Calculated properties

Crystal  Space group  Functional  net magnetic moment μ [Bohr magnetons per atom]
Ac2MgZrO6  P21/c  PBEsol  0.00